Task: estimate the binary-encounter-Bethe (BEB) theory on G0W0 levels//ωB97X-D3(BJ) result for gaseous GaF3(py) (name: trifluoro(pyridine)gallium) (remark: not checked against measurements).
Answer: total electron impact ionisation cross-section at 100 eV 18.1 Å², total electron impact ionisation cross-section at 200 eV 15.6 Å², total electron impact ionisation cross-section at 500 eV 9.99 Å² and total electron impact ionisation cross-section at 1000 eV 6.31 Å²

Task: estimate the binary-encounter-Bethe (BEB) theory on Hartree-Fock orbitals with an ωB97M-V threshold result for gaseous NbCl4(OtBu) (name: (tert-butoxo)tetrachloroniobium) (remark: not checked against measurements).
Answer: total electron impact ionisation cross-section at 100 eV 25.9 Å², total electron impact ionisation cross-section at 200 eV 20.7 Å², total electron impact ionisation cross-section at 500 eV 12.2 Å² and total electron impact ionisation cross-section at 1000 eV 7.37 Å²

Q: What does binary-encounter-Bethe (BEB) theory on Hartree-Fock orbitals with an ωB97M-V threshold give for gaseous WCl5(OtBu) (name: (tert-butoxo)pentachlorotungsten) (remark: not checked against measurements)?
A: The total electron impact ionisation cross-section at 100 eV is 29.4 Å², the total electron impact ionisation cross-section at 200 eV is 23.4 Å², the total electron impact ionisation cross-section at 500 eV is 13.7 Å² and the total electron impact ionisation cross-section at 1000 eV is 8.29 Å².

Q: What does binary-encounter-Bethe (BEB) theory on G0W0 levels//ωB97X-D3(BJ) give for gaseous WO2(OEt)2 (name: diethoxodioxotungsten) (remark: not checked against measurements)?
A: The total electron impact ionisation cross-section at 100 eV is 22.2 Å², the total electron impact ionisation cross-section at 200 eV is 18.4 Å², the total electron impact ionisation cross-section at 500 eV is 11.2 Å² and the total electron impact ionisation cross-section at 1000 eV is 6.86 Å².

Task: estimate the binary-encounter-Bethe (BEB) theory on G0W0 levels//ωB97X-D3(BJ) result for gaseous SiH2=NH (name: silanimine) (remark: not checked against measurements).
Answer: total electron impact ionisation cross-section at 100 eV 6.37 Å², total electron impact ionisation cross-section at 200 eV 4.89 Å², total electron impact ionisation cross-section at 500 eV 2.79 Å² and total electron impact ionisation cross-section at 1000 eV 1.67 Å²

Task: estimate the binary-encounter-Bethe (BEB) theory on G0W0 levels//ωB97X-D3(BJ) result for gaseous SnCl(OEt) (name: chloro(ethoxo)tin) (remark: not checked against measurements).
Answer: total electron impact ionisation cross-section at 100 eV 14.7 Å², total electron impact ionisation cross-section at 200 eV 11.5 Å², total electron impact ionisation cross-section at 500 eV 6.61 Å² and total electron impact ionisation cross-section at 1000 eV 3.98 Å²

Task: estimate the binary-encounter-Bethe (BEB) theory on G0W0 levels//ωB97X-D3(BJ) result for gaseous AsF2Br (name: bromodifluoroarsine) (remark: not checked against measurements).
Answer: total electron impact ionisation cross-section at 100 eV 9.21 Å², total electron impact ionisation cross-section at 200 eV 7.57 Å², total electron impact ionisation cross-section at 500 eV 4.60 Å² and total electron impact ionisation cross-section at 1000 eV 2.83 Å²